Computed values

intermetallic Zr2VCo3 (R-3m) was studied in optB88-vdW, where its N(E) within ~0.4 eV of E_F equals 1.076 states/eV per atom. a (1 0 0)-oriented intermetallic FePt3Ga surface (C2/c) (6.5 Å film) was studied in DFT (r2SCAN), where its work function equals 4.95 eV. Br(Se) (next to 3 Ta) in a sheet of VTaCSe2 (5.56% Br) was studied in DFT (r2SCAN) (remark: doubtful), where its work function equals 4.73 eV. Within hybrid DFT (HSE06), Y(Sr) in intermetallic SrMgPt2Zn (I-4m2) (1 in 5) is found to have a substitution energy E_sub of -0.62 eV. CsK4H5 (C2/m) was studied in PET-OMAD-S+D3(BJ) (machine-learned potential), where its ΔE_f equals -0.27 eV atom⁻¹. Neutral V(Au) in intermetallic Mg8AuAl2 (Immm) (44-atom cell) was studied in r²SCAN-L, where its N(E) within ~0.4 eV of E_F equals 0.360 states/eV per atom. a (11-20)-oriented intermetallic InBi surface (P-6m2) (8.6 Å film) was studied in AM05 (remark: doubtful: it includes the strain energy of another functional's geometry), where its surface energy σ equals 0.39 J m⁻². Within rVV10, Hf2TeSe5 (Pm) is found to have an average distance from Te to its 4 nearest neighbors of 2.920 angstrom and an average distance from Se to its 4 nearest neighbors of 2.789 angstrom. Within DFT-PBEsol, Ru(Fe) in intermetallic HfZrFe4 (F-43m) (1 in 16) is found to have a lattice parameter a of 6.947 angstrom, an average bond length at the dopant site (6 nearest neighbors) of 2.506 angstrom and a relative change in mean atomic volume of 1.147 %. Ga(B) in B2CS (I-42d) (1 in 32) was studied in PBE0, where its computed largest eigenvalue gap in the neighborhood of the Fermi level equals 2.815 eV and its computed E_LUMO − E_HOMO equals 2.815 eV. Within hybrid DFT (HSE06), the zirconium cobalt silicide Zr2CoSi (Pmc2_1) is found to have a computed E_g of 0.00 eV. Within DFT (r2SCAN), a (1 0 0)-oriented intermetallic Lu2Ni2In surface (P4/mbm) (3.6 Å film) is found to have a surface energy σ of 1.45 J m⁻².